Calculated properties

DFT (r2SCAN) run on β-Ga2O3, S substitutional on O next to the Ga self-interstitial (remark: S_O–Ga_i(+5) may not be converged) finished: pairing energy for (S_{O}–Ga_{i})^{•••••} from S_{O}^{••} + Ga_{i}^{•••} (positive if bound) = -0.93 eV
PBE0 run on monoclinic ZrO2 in P21/c, Al on Zr's site next to Ga on Zr's site (remark: the host may rearrange around Al_Zr–Ga_Zr(+1); the host may rearrange around Al_Zr(+1)) finished: pairing energy for (Al_{Zr}–Ga_{Zr})^{•} from Al_{Zr}^{•} + Ga_{Zr}^{×} (positive if bound) = 1.71 eV
hybrid DFT (HSE06) run on argutite (GeO2), As substitutional on Ge next to a Si substitutional on Ge finished: pairing energy for p-type limit, EF = Ev (positive if bound) = 0.02 eV, pairing energy for EF = Ev + Eg/2 (positive if bound) = 0.02 eV, pairing energy for n-type limit, EF = Ec (positive if bound) = 0.22 eV, pairing energy for neutral pair from neutral constituents (positive if bound) = 0.02 eV
hybrid DFT (HSE06) run on alpha-quartz SiO2, Zr substitutional on Si next to F in an interstitial position (remark: Zr_Si–F_i(+1) can rearrange into a lower defect; Zr_Si–F_i can rearrange into a lower defect; the host may rearrange around Zr_Si–F_i(+1); F_i(+1) can rearrange into a lower defect; F_i can rearrange into a lower defect) finished: pairing energy for (Zr_{Si}–F_{i})^{•} from Zr_{Si}^{×} + F_{i}^{•} (positive if bound) = 0.82 eV
hybrid DFT (HSE06) run on GaN, As substitutional on N next to F in an interstitial position (remark: As_N–F_i can rearrange into a lower defect; F_i can rearrange into a lower defect) finished: pairing energy for EF = Ev + Eg/2 (positive if bound) = -0.02 eV, pairing energy for n-type limit, EF = Ec (positive if bound) = -0.02 eV, pairing energy for neutral pair from neutral constituents (positive if bound) = 0.73 eV
hybrid DFT (HSE06) run on GaAs, N substitutional on As next to the Ga vacancy (remark: v_Ga can rearrange into a lower defect) finished: pairing energy for (N_{As}–V_{Ga})′ from N_{As}^{×} + V_{Ga}′ (positive if bound) = 0.44 eV, pairing energy for (N_{As}–V_{Ga})′′ from N_{As}^{×} + V_{Ga}′′ (positive if bound) = 0.45 eV, pairing energy for (N_{As}–V_{Ga})′′′ from N_{As}^{×} + V_{Ga}′′′ (positive if bound) = 0.50 eV
hybrid DFT (HSE06) run on Si, single vacancy next to F in an interstitial position finished: pairing energy for p-type limit, EF = Ev (positive if bound) = 1.98 eV, pairing energy for EF = Ev + Eg/2 (positive if bound) = 2.42 eV, pairing energy for neutral pair from neutral constituents (positive if bound) = 2.99 eV
DFT (r2SCAN) run on HfZrO4 in Pc, Mg substitutional on Hf next to an Y substitutional on Hf, chemically ordered alloy (remark: Mg_Hf–Y_Hf(-3) can rearrange into a lower defect; Mg_Hf–Y_Hf can rearrange into a lower defect) finished: pairing energy for (Mg_{Hf}–Y_{Hf})′′′ from Mg_{Hf}′′ + Y_{Hf}′ (positive if bound) = -0.26 eV
DFT (r2SCAN) run on HfO2 in Pca21, Si substitutional on Hf next to a Si substitutional on Hf finished: pairing energy for (Si_{Hf}–Si_{Hf})^{•} from Si_{Hf}^{×} + Si_{Hf}^{•} (positive if bound) = 1.08 eV, pairing energy for (Si_{Hf}–Si_{Hf})^{×} from Si_{Hf}^{×} + Si_{Hf}^{×} (positive if bound) = 0.95 eV, pairing energy for (Si_{Hf}–Si_{Hf})′′ from Si_{Hf}′ + Si_{Hf}′ (positive if bound) = 1.58 eV
hybrid DFT (HSE06) run on α-Al2O3, La substitutional on Al next to a Ti substitutional on Al finished: pairing energy for (La_{Al}–Ti_{Al})^{•••} from La_{Al}^{••} + Ti_{Al}^{•} (positive if bound) = -0.28 eV, pairing energy for (La_{Al}–Ti_{Al})^{••} from La_{Al}^{•} + Ti_{Al}^{•} (positive if bound) = 0.01 eV, pairing energy for (La_{Al}–Ti_{Al})^{•} from La_{Al}^{×} + Ti_{Al}^{•} (positive if bound) = 0.33 eV, pairing energy for (La_{Al}–Ti_{Al})^{×} from La_{Al}^{×} + Ti_{Al}^{×} (positive if bound) = 0.14 eV, pairing energy for (La_{Al}–Ti_{Al})′ from La_{Al}^{×} + Ti_{Al}′ (positive if bound) = 0.24 eV, pairing energy for (La_{Al}–Ti_{Al})′′ from La_{Al}^{×} + Ti_{Al}′ + e⁻ (positive if bound) = 0.33 eV
hybrid DFT (HSE06) run on InGaZnO4 in P2/m, N substitutional on O next to a W substitutional on In, chemically ordered alloy (remark: W_In(+3) may not be converged) finished: pairing energy for EF = Ev + Eg/2 (positive if bound) = 1.14 eV
hybrid DFT (HSE06) run on AlN, C substitutional on N next to a Mg substitutional on Al (remark: C_N–Mg_Al(+4) can rearrange into a lower defect; C_N–Mg_Al(+4) may not be converged; C_N(+4) may not be converged) finished: pairing energy for (C_{N}–Mg_{Al})^{••••} from C_{N}^{••••} + Mg_{Al}^{×} (positive if bound) = 2.98 eV